Computed values

formula, space group, case, expt., method, remark, EA [eV]
Mo2SSe2Te, -, sheet, -, LDA, doubtful, 3.87
TlInSe, -, "film with its surfaces parallel to the (100) planes, about 11 Å thick (on the ordered crystal's own axes), with Ag for the outermost Tl", -, PBEsol, -, 3.94
(100) InAl4As3Sb2 surface, "C2, No. 5", 9.4 Å film, -, r²SCAN, doubtful: this method may have relaxed the cell to another structure than the given one, 4.49
InGa3PAs3, R3m, "(11-20) surface, 4.0 Å film", -, AM05, -, 3.43
(010) Ag2ClBr surface, "Fmm2, No. 42", 17.7 Å film, -, r²SCAN, -, 4.43
(100) alpha-V2O5 surface, -, 5.3 Å film, V2O5 (Pmmn): electron affinity 6.46 eV, LDA, -, 6.03
(100) SrB2C2 surface, "P4/mbm, No. 127", 5.4 Å film, -, HSEsol+SOC, -, 2.47
Mg2ZnN2, C2/m, "(100) surface, 13.9 Å film", -, PBEsol, -, 3.72
M-type GdTaO4, C2/c, "(110) surface, 4.8 Å film", -, HSEsol, -, 1.05
(110) In2NAs surface, "Pmc21, No. 26", 13.5 Å film, -, BEEF-vdW, -, 4.84
(010) InAl3Sb4 surface, "Cm, No. 8", 11.1 Å film, -, LDA, -, 4.22
(010) Cd4HgS3Se2 surface, "R3m, No. 160", 6.3 Å film, -, r²SCAN, -, 4.15
BiSb3Se4Te2, "Cm, No. 8", "2D sheet, 3 layers", -, r2SCAN+D3(BJ), doubtful, 4.65
(100) GeSc2Te4 surface, "I-4m2, No. 119", 5.8 Å film, -, r²SCAN, -, 4.14
(010) NaAuSe2 surface, "P21/c, No. 14", 16.7 Å film, -, HISS, -, 4.66
(010) NiV2O6 surface, "Amm2, No. 38", 5.3 Å film, -, r2SCAN+rVV10, -, 6.02
(10-10) Rb2AuCl surface, "R-3m, No. 166", 6.8 Å film, -, PBEsol, -, 3.10
Rb2NaMnO4, P21/m, "(010) surface, 11.9 Å film", -, HSE06, -, 1.81
BaMgBiF, P4/nmm, "(100) surface, 7.0 Å film", -, PBEsol+D3, -, 2.29
(100) HgZnTe2 surface, "Pmn21, No. 31", 4.4 Å film, -, mBEEF, -, 3.71
ZrSSe, "Pmn21, No. 31", "2D sheet, 3 layers", -, TASK, -, 4.86
ZrPt2S2Se4, "Cm, No. 8", "2D sheet, 2 layers", -, LDA, doubtful, 5.09
(10-10) CaAuSb surface, "P63mc, No. 186", 16.1 Å film, -, r²SCAN, -, 3.85
WMoSSe3, "Pm, No. 6", "2D sheet, 1 layer", -, r²SCAN, doubtful, 4.13
GeGaSbSe, P3m1, "sheet, 2 layers", -, MS1, doubtful, 4.24
(110) KAuC2 surface, "P4/mmm, No. 123", 12.0 Å film, -, r²SCAN, -, 2.88
lautite (CuAsS), "Pnma, No. 62", "(110)-oriented surface, 5.3 Å film", -, PBEsol, -, 4.80
BiNO4, "Aem2, No. 39", "2D sheet, 2 layers", -, HISS+SOC, -, 5.62
Na4InBr5, -, "film with its surfaces parallel to the (100) planes, about 14 Å thick ({310} on the underlying cubic axes), with Ag for the outermost Na", -, r²SCAN, -, 3.15
(001) VOF surface, "P41212, No. 92", 6.1 Å film, -, PBEsol, -, 3.67
(11-20) HNiOCl surface, "P63mc, No. 186", 8.3 Å film, -, SOGGA, -, 5.69
PdGeSe4, P2/m, "sheet, 2 layers", -, rVV10, -, 5.55